Simulation summary

r2SCAN on HSE06 geometries gives Nb_Hf-Ca_Hf in monoclinic HfO2 (#14) (charge 0, spin 1/2, about C1 symmetry, nucleus: Hf with 7 O at 2.04 to 2.22 Å, 2.21 Å from the atom with the most spin) (remark: this charge is never the stable one) a net spin on the atom (in its Voronoi cell) of -0.012 electrons.